| Compound | Symmetry | measured | Functional | Result |
|---|---|---|---|---|
| tetragonal Rb2SnH5F | I4mm | - | GGA-PBEsol | formation energy -0.52 eV/atom |
| cubic elemental sulfur | Pm-3m | S (orthorhombic, Fddd): bulk modulus = 7.7 GPa | LDA | bulk modulus 102 GPa |
| tetragonal La5SbBi4 | I4/m | - | r²SCAN | lattice constant a 10.49 Å; lattice constant c 6.638 Å; density 7.505 g/cm³; mean distance to the nearest neighbour 3.304 Å; shortest distance from La to its first shell of neighbours 3.291 Å; longest distance from La to its first shell of neighbours 3.339 Å |
| monoclinic ZnGe2O5 | C2/c | - | r²SCAN | computed smallest direct gap 2.661 eV |